hybrid DFT (HSE06) gives V_In near the Al2O3/In0.5Ga0.5As(001) interface (As-terminated In0.5Ga0.5As) (5.4 Å deep in In0.5Ga0.5As at the lower interface 2, As-terminated In0.5Ga0.5As(001)/Al2O3, 4 As neighbours) (remark: one site in one model; a metastable level; this method missed its lab check) a Franck–Condon (vertical) charge transition level, 0 → -1, above the In0.5Ga0.5As valence band edge of 0.28 eV, an E_rel (q: 0 → -1, after the vertical transition) of 0.20 eV, a Franck–Condon (vertical) charge transition level, -1 → 0, above the In0.5Ga0.5As valence band edge of -0.10 eV, an E_rel (q: -1 → 0, after the vertical transition) of 0.18 eV and a total mass-weighted displacement, 0/-1 of 4.5 amu^½ Å.